compound	space group	system	functional	⟨ε_⊥⟩ [%]
VMoCo2P4	P-6m2	+3% uniaxial strain along [0001]	DFT-LDA	-0.991